HISS run on O vacancy near the amorphous HfO2/amorphous Al2O3 interface, depth in a-Al2O3 = 0.1 Å, relative to interface 1 (remark: one site in one model; shallow levels aren't counted; the defect moves or rebonds away from this site; a lower structure may be missing) finished: thermodynamically stable charge state with EF at the valence band maximum of amorphous HfO2 = 2 e, charge state of lowest formation energy at the conduction band minimum of amorphous HfO2 = -2 e